Calculated properties

hydrolytic breaking of the Si-Si bond by aqueous acid (H₃O⁺) in silicon modeled as the cluster SiH(SiH₃)F-SiH₃, with 3 extra explicit water molecules and 1 M etchant, via an associative route; ωB97M-V/SMD//B3LYP-D4 (remark: this method missed its lab check; probably too high, as the hydronium must stay beside the bond); contribution of the gas-phase electronic energy to Δ‡G at T = 25 °C 213.7 kJ mol⁻¹; implicit solvation contribution to the free energy barrier at 25 °C -126.3 kJ mol⁻¹; zero-point energy contribution to the Gibbs free energy of activation at 25 °C 9.8 kJ mol⁻¹; thermal enthalpy term ΔH‡_therm of the Gibbs energy of activation at 25 °C -6.8 kJ mol⁻¹; entropic contribution (−TΔS‡) to the Gibbs free energy of activation at 25 °C 67.3 kJ mol⁻¹
one Na atom on free-standing pristine graphene, at 2% biaxial tension; rev-vdW-DF2 on r²SCAN+rVV10 geometries (remark: not checked against measurements); through-sheet diffusion barrier from where the atom lands 12.81 eV
GaAlAs2 (P-4m2) with S on 6.25% of the As sites (1.4×10²¹ cm⁻³), ordered alloy, periodic array of neutral dopants, at the undoped r2SCAN lattice, no spin-orbit coupling; LAK on r²SCAN geometries (remark: not checked against measurements); no. of mobile electrons per dopant atom 1
an N dangling bond (backed by two Si) with added H near the interface of Si3N4 on the polar faces of GaN, 2.5 Å into the amorphous Si3N4 from interface 2, the N face, (000-1), of GaN against Si3N4; DFT-HSE06 (remark: one site in one model; a lower structure may be missing; not checked against measurements); E_bind(H) referenced to H interstitial 1.8 Å deep in a-Si₃N₄, E_F = (E_V + E_C)/2 of GaN, positive for binding -0.32 eV; E_b,H (positive if bound) w.r.t. interstitial H 1.8 Å into amorphous Si₃N₄ at E_F = E_C(GaN) 0.32 eV
SF₄/monoclinic ZrO₂(1̄11) adsorption system, bare surface, coverage 0.75 per nm², reacted: split into SF3 (on O and Zr) and F (on Zr), 1 S-F bond opened; ωB97M-V//r²SCAN+rVV10 (remark: not checked against measurements; other products may be lower); adsorption energy with surface reaction, referenced to the gas-phase molecule (exothermic negative) -3.02 eV
AlGaSSe₂ monolayer (α-In₂Se₃ type, Se-Al-S-Ga-Se bottom to top), reversed polarity (4-fold metal at top), cell clamped to the polar one (4-fold metal at bottom); DFT (LDA) (remark: not checked against measurements); total-energy difference E − E(polar) -386.50 meV per 5-atom cell; electrostatic potential jump across the slab, top minus bottom vacuum 1.872 V
wurtzite Al0.67Sc0.33N with Y on 16.7% of the cation sites, (0001) film at 0% biaxial strain, one quasi-random Al24Sc16Y8N48 cell, uniform polarization reversal through the layered hexagonal structure; HSE06 on r²SCAN+rVV10 geometries; theoretical E_g (at the transition state) 2.04 eV
bare Cu(100), C atom (in C5H5; bonded to H and 2 C, and to 2 Cu of the surface) of reacted MgCp2 (split into C5H5Mg (on Cu) and C5H5 (on Cu)), coverage 0.99 per nm²; RPBE ΔSCF on r²SCAN+rVV10 geometries (remark: its lab check passed, but had no case like this; other products may be lower); BE(C 1s) relative to the Fermi edge with single-line experimental calibration 284.28 eV
V_Al near the Si₃N₄/Al₀.₂₅Ga₀.₇₅N interface on the polar faces of Al₀.₂₅Ga₀.₇₅N, 1.4 Å into the Al0.25Ga0.75N from interface 2, the N face, (000-1), of Al0.25Ga0.75N against Si3N4, at a site bonded to 4 N, Fermi level at the VBM of Al0.25Ga0.75N, against fcc Al; HISS (remark: one site in one model; includes a wider rearrangement of the stack; not converged with the cell's size; a hybrid's energy for a metal is a doubtful reference; not checked against measurements); ΔE_f, charge state -2 13.75 eV; ΔE_f, charge state -3 16.49 eV
2H-WSe₂ (P63/mmc) with a substitutional Mo_W density of 6.7×10²⁰ cm⁻³ (4.17% of the W sublattice), bulk layered crystal, periodic array of neutral dopants, at the pristine r2SCAN+rVV10 lattice, dopant on a -6m2 site; r²SCAN+rVV10 (remark: not checked against measurements); mean nearest-neighbour distance of molybdenum 2.533 Å; displacement of the Mo atom from its ideal lattice site 0.00 Å; average nearest-neighbor distance of the replaced atom in the undoped crystal 2.533 Å
C6H6 adsorbed on Rh(100); detailed balance with unit sticking on RPBE//rev-vdW-DF2 (remark: the same calculation in rev-vdW-DF2 missed its lab check on binding energies); log10 of the desorption rate constant in s⁻¹ at 200 °C 4.2; log10 of the desorption rate constant in s⁻¹ at 300 °C 6.4; log10 of the desorption rate constant in s⁻¹ at 400 °C 7.9
amorphous Ga2O3, Ga atom (bonded to 5 O; 3.89 Å from the defect) at interstitial H (charge -1; as H on metal; nearest metals Ga at 1.6 Å, Ga at 2.0 Å, Ga at 3.1 Å, Ga at 3.6 Å and Ga at 3.6 Å); DFT-r2SCAN (remark: such values missed their lab check; a learned potential made the glass; usually not the lowest form at this charge); ⁷¹Ga C_Q -29.3 MHz; electric field gradient asymmetry parameter 0.29
aqueous cleavage of the Si-O bond of Si(OH)₃-OB(OH)₂ (a cluster model of borosilicate glass) by HF with HCl, reactants plus 3 explicit H2O, preformed etchant complex conc. 1 M, associative mechanism, alt. to lowest path found; ωB97M-V/C-PCM//B3LYP-D4 (remark: this method missed its lab check); Δ‡G at 25 °C (greatest increase from the reactants or any preceding local minimum) 60.2 kJ mol⁻¹
Re [P6₃/mmc], free-standing 0.72 nm thick (10-10) film, conduction along [0001] at 300 K, 6 layers of atoms, each face ending in Re and cut 0.80 Å above the layer beneath; PBEsol on rescaled r²SCAN geometries (remark: not checked against measurements); ballistic electrical conductance per unit transverse length 10.1 G₀/nm; ballistic conductance per unit cross-sectional area 1.10 ×10¹⁵ S/m²; specific ballistic conductance (G/A) divided by its bulk value 0.715; ratio of electrical conductivity to that of the bulk for a common constant relaxation time 0.409
w-AlN, pair made of an aluminum monovacancy and substitutional germanium on the aluminum site, charge +1, spin 3/2, about Cs symmetry, nucleus: Al with 4 N at 1.87 to 1.90 Å, 3.18 Å from the atom with the most spin, mean of 2 alike; DFT-HSE06 (remark: the isotropic part lacks core polarization); ²⁷Al isotropic hyperfine coupling constant -9.54 MHz; ²⁷Al anisotropic hyperfine constant b (A∥ = a + 2b) 0.32 MHz
amorphous Ga-Zn oxide (Ga:Zn = 1:5), O atom (bonded to 1 Ga and 2 Zn; 3.27 Å from the defect) at interstitial H (charge +1; as a hydroxyl; nearest metals Zn at 2.4 Å, Zn at 2.5 Å, Zn at 2.5 Å, Zn at 2.6 Å and Zn at 2.8 Å); HSE06 on r²SCAN geometries (remark: such values missed their lab check; a learned potential made the glass; includes a lasting rearrangement of the glass); ¹⁷O NMR quadrupolar coupling parameter C_Q 3.86 MHz
tungsten carbide (WC) [P6̄m2], WC prototype, relaxed (0001)[11̄00] shear at fixed hydrostatic pressure P = 8 GPa, stress and strain referenced to the unsheared crystal at P; RPBE; shear component of the Cauchy stress at an imposed shear strain of 15.7% 35.8 GPa; shear component of the Cauchy stress at an imposed shear strain of 17.5% 35.0 GPa; shear component of the Cauchy stress at an imposed shear strain of 21% 31.6 GPa
gaseous InH2Et, name: ethyldihydridoindium; G0W0@ωB97X-D3(BJ)//ωB97X-D3(BJ); E_B of occupied level 1 (numbered from the HOMO, degenerate levels grouped) 9.4 eV
post-reactive complex in the gas-phase reaction of WH₃(O)Cl with H₂ to give WH₄(O) and HCl, spin singlet; ωB97X-D3(BJ); S − S(separated reactants) at 298 K and 1 bar -108.7 J/(mol K); Hirshfeld fragment charge (first reactant) -0.04 e
a Si dangling bond (backed by three O) with added O near the interface of SiO2 on Si(110), 4.3 Å into the amorphous SiO2 from interface 2; DFT-r2SCAN (remark: one site in one model; one charge is only metastable; a lower structure may be missing; the same calculation in HSE06 missed its lab check); trap energy E_T − E_V for the 0/-1 transition, referenced to the Si valence band -0.16 eV
polar orthorhombic HfO₂ [Pca2₁], substitutional indium on the hafnium site, charge +1, spin 1, about C1 symmetry, nucleus: O with 3 Hf at 2.06 to 2.15 Å, 2.73 Å from the atom with the most spin; DFT-HSE06 (remark: a lower, rearranged state exists; the electron may be partly the host's own); isotropic ¹⁷O HFCC -3.10 MHz; ¹⁷O dipolar hyperfine coupling T (A∥ = a_iso + 2T) -3.88 MHz; ¹⁷O nuclear quadrupole coupling e²Qq/h 1.07 MHz; asymmetry parameter η 0.59; net spin within the atom's Voronoi cell 0.043 electrons; l = 0 projected spin population in the atom's PAW sphere 0.001 electrons
Ni2Si [Pnma], Ni migration by the vacancy mechanism, self-diffusion, axes b < a < c, rich limits set by the pure elements or spontaneous vacancies, ignoring other compounds; DFT-r2SCAN (remark: this method missed its lab check; diffusion in real samples may be far faster); Ni-rich activation energy for diffusion via equilibrium vacancies 2.28 eV; Si-rich activation energy for diffusion via equilibrium vacancies 1.49 eV
magnesium oxide (MgO) [Fm3̄m], pair made of an interstitial hydrogen atom and substitutional gallium on the magnesium site, charge -2, C3v symmetry, local vibrational mode: the 2nd highest of 2, 2-fold degenerate; RPBE at r²SCAN's lattice; ω_harm (78-site cell, 1 k-point) 1633 cm^-1
near-interface W vacancy in the amorphous HfO₂/monolayer WSe₂ stack, 3.2 Å deep in single-layer WSe₂ (interface 2), Se-coordinated site, CN = 6; r²SCAN+rVV10 (remark: one site in one model; the carrier is trapped on other atoms nearby; not converged with the cell's size; the same calculation in HSE06 missed its lab check); trap energy above the valence band of 1L WSe₂, -3/-4 transition 1.14 eV